Calculated properties

| formula | space group | method | mass density [g/cm^3] | ΔE vs. competing phases [meV/atom] | crystal binding energy relative to isolated atoms [eV/atom] |
|---|---|---|---|---|---|
| RaPo | P63/mmc | r2SCAN | 7.08 | 37 | 3.56 |